Computed values

We ran r²SCAN on Fe5CoNi2 [I4/mmm] (+2% biaxial strain in the (001) plane, other dimensions held) and found that its density of states N(E) averaged over approximately EF ± 0.2 eV is 0.579 states/eV per atom, its spin polarisation of the electronic states near the Fermi level is -53.75 % and its largest local magnetic moment (spin contribution) is 2.887 Bohr magnetons. We ran optPBE-vdW on In6GaBi [P4/mmm] (+3% biaxial strain in the (100) plane) and found that its density of states N(E) averaged over approximately EF ± 0.2 eV is 0.453 states/eV per atom. We ran HSE on CuAl3 [No. 194] (on the lattice of RhAl3) and found that its density of states N(E) averaged over approximately EF ± 0.2 eV is 0.378 states/eV per atom. We ran DFT-LDA on MnCr2SiSe6 [No. 146] (+1% biaxial strain in the (0001) plane) and found that its density of states N(E) averaged over approximately EF ± 0.2 eV is 0.319 states/eV per atom, its spin polarisation of the electronic states near the Fermi level is 29.74 % and its largest local magnetic moment (spin contribution) is 4.216 Bohr magnetons. We ran TPSS on Ti2SiWC4 [P3m1] and found that its density of states N(E) averaged over approximately EF ± 0.2 eV is 0.273 states/eV per atom. We ran GGA-PBEsol on CoPdNi4 [No. 12] (+1.5% uniaxial strain along [100]) and found that its density of states N(E) averaged over approximately EF ± 0.2 eV is 1.365 states/eV per atom, its spin polarisation of the electronic states near the Fermi level is -76.63 %, its largest local magnetic moment (spin contribution) is 1.837 Bohr magnetons, its E_strained − E_unstrained is 1.294 meV atom⁻¹ and its longitudinal stress in uniaxial tension (+) or compression (−) is 2.624 GPa. We ran GGA-PBEsol on dinickel germanide (Ni2Ge) [No. 129] (+1% biaxial strain in the (001) plane) and found that its density of states N(E) averaged over approximately EF ± 0.2 eV is 0.280 states/eV per atom, its E_strained − E_unstrained is 2.025 meV atom⁻¹ and its average of the two in-plane principal stresses (tension taken as positive) is 2.687 GPa. When V2NbGa2 [No. 127] is calculated with v2-sregTM, the density of states N(E) averaged over approximately EF ± 0.2 eV is 0.507 states/eV per atom.